Computed values

At the transition-state theory with Eckart tunneling on PW6B95-D3(BJ)//ωB97X-D3(BJ) level, the gas-phase protolysis SiH2Cl2 + CH3CH2OH → SiHCl2OCH2CH3 + H2 (remark: the same calculation in ωB97M-V missed its lab check on rates) shows a log₁₀[k$_{∞}$(100 °C)/(cm³ molec⁻¹ s⁻¹)] of -29.1, a log₁₀[k$_{∞}$(200 °C)/(cm³ molec⁻¹ s⁻¹)] of -26.2, a log₁₀[k$_{∞}$(300 °C)/(cm³ molec⁻¹ s⁻¹)] of -24.3 and a log₁₀[k$_{∞}$(400 °C)/(cm³ molec⁻¹ s⁻¹)] of -22.9. At the transition-state theory with Eckart tunneling on CCSD(T)//ωB97X-D3(BJ) level, the gas-phase formation of W(OOH)Cl$_{4}$ and HCl from WCl$_{5}$ and H$_{2}$O$_{2}$ by protonolysis (remark: the same calculation in ωB97M-V missed its lab check on rates; strong spin-orbit coupling is left out; its basis overbinds saddles with such heavy atoms, so the barrier is probably too low) shows a log₁₀[k$_{∞}$(100 °C)/(cm³ molec⁻¹ s⁻¹)] of -15.9, a log₁₀[k$_{∞}$(200 °C)/(cm³ molec⁻¹ s⁻¹)] of -15.5, a log₁₀[k$_{∞}$(300 °C)/(cm³ molec⁻¹ s⁻¹)] of -15.2 and a log₁₀[k$_{∞}$(400 °C)/(cm³ molec⁻¹ s⁻¹)] of -15.0.